First-principles data

| formula | symmetry | system | theory | energy relative to the R-3m ordering with 0% unlike pairs [meV per atom] |
|---|---|---|---|---|
| Bi2Sb2Se3Te3 | R3m | R3m order with 0% unlike pairs | r²SCAN+D3(BJ) | 5.673 |